DFT results

Crystal; Symmetry; Case; Method; Remark; Result
Fe4As3PSe4; P-1; P-1 order with 50% unlike pairs; PBEsol; -; "directionally averaged hole effective mass (harmonic mean) 1.419 mₑ; ΔE relative to the P1 ordered structure (50% unlike pairs) -1.632 meV per atom"
Mg2Ru3O8; C2/m; -; SevenNet-l3i5 (machine-learned potential); doubtful: the cell is unstable against strain in DFT; bulk modulus B0 140 GPa
SrCoPdO6; #162; +2% uniaxial deformation along [0001]; PBEsol; doubtful; "energy relative to the unstrained structure 1.138 meV per atom; uniaxial stress σ (positive in tension) 1.653 GPa"
FeAlPb; #107; -; RPA@PBEsol; doubtful: it includes the strain energy of another functional's geometry; E_f 0.27 eV/atom
NbVB2; #2; -; AM05; -; electronic DOS in a window of about ±0.4 eV centered on the Fermi energy 0.308 states/eV per atom
anti-CdI2-type Ti2O; #164; -; LDA (VWN); -; "electronic DOS in a window of about ±0.2 eV centered on the Fermi energy 0.359 states/eV per atom; mean Fermi speed 3.826 10⁵ m/s"
Sc6C; #162; -; MS2; -; electronic DOS in a window of about ±0.2 eV centered on the Fermi energy 1.546 states/eV per atom
Ni3In2Bi; #191; +2.25% biaxial strain parallel to (0001), zero out-of-plane strain; LDA (VWN); -; electronic DOS in a window of about ±0.2 eV centered on the Fermi energy 0.774 states/eV per atom
Li2BrI; #123; -; HSE06; doubtful; directionally averaged hole effective mass (harmonic mean) 0.638 mₑ
Ta2S5; #15; -; GW (G0W0 from HSE06); -; calculated band gap 1.21 eV
Ti2IrPtNi2Zn2; P-4m2; -; PBEsol+DMFT; -; "largest lasting magnetic moment of any d shell in the paramagnetic regime 0.125 μB; maximum equal-time d-shell moment 1.591 μB; mass enhancement m*/m 1.253"
NiO2F; #20; -; HSE03+SOC; -; electronic DOS in a window of about ±0.2 eV centered on the Fermi energy 0.440 states/eV per atom
Pb5Te2I6; #12; -; r2SCAN+rVV10; -; "mass density 6.704 g/cm³; mean nearest-neighbour distance 3.156 angstrom; lattice constant a 14.18 angstrom; cell parameter along the b axis 4.561 angstrom; unit cell dimension c 15.74 angstrom; β angle of the conventional unit cell 92.72 deg"
Ti2SiGe; #47; under +1.5% shear between [001] and [100]; PBEsol; -; "electronic DOS in a window of about ±0.2 eV centered on the Fermi energy 0.594 states/eV per atom; mean Fermi speed 3.703 10⁵ m/s; energy relative to the unstrained structure 0.670 meV per atom; shear component of the stress tensor 0.977 GPa"
K3MoO4; I-43m; -; v2-sregTM; -; "electronic DOS in a window of about ±0.2 eV centered on the Fermi energy 0.558 states/eV per atom; near-EF spin polarization 99.91 %; largest single-site spin moment (m_max) 0.715 μB"
Si5CSn4; R3m; +0.5% biaxial strain in the (11-20) plane; LDA; -; calculated band gap 0.00 eV
FeSi2; #64; (100) plane strained biaxially by +1.5%; GLLB-SC; -; average electron effective mass 3.89 mₑ
Mn2Fe2Ni3; #160; at 10 GPa; PBEsol; -; "electronic DOS in a window of about ±0.2 eV centered on the Fermi energy 1.491 states/eV per atom; near-EF spin polarization -8.21 %; largest single-site spin moment (m_max) 1.570 μB"
Al3SbO7; #160; in the unit cell of Al3PO7; PBEsol; -; average electron effective mass 0.48 mₑ
Hf15Ru; #221; -; PBEsol; -; cell volume per atom 20.7 Å³ per atom
Ba3V2O7; I4/mmm; spins ferromagnetic; PBEsol; doubtful; E_f -2.84 eV/atom
Ni2AuIn2; #156; -; r²SCAN; -; "electronic DOS in a window of about ±0.2 eV centered on the Fermi energy 0.502 states/eV per atom; polycrystalline shear modulus in the Voigt-Reuss-Hill approximation 42.69 GPa; E_Hill 114.8 GPa; second-order elastic constant C11 181.5 GPa; second-order elastic constant C12 108.3 GPa; second-order elastic constant C13 71.43 GPa"
C10H14N4NiO10; #2; at 6 GPa; rVV10; -; "maximum first-shell bond length around carbon 1.492 angstrom; volume strain εV -17.85 %"
Ba2SrCaP2O; #67; -; LDA; doubtful: it includes the strain energy of another functional's geometry; E_f -1.75 eV/atom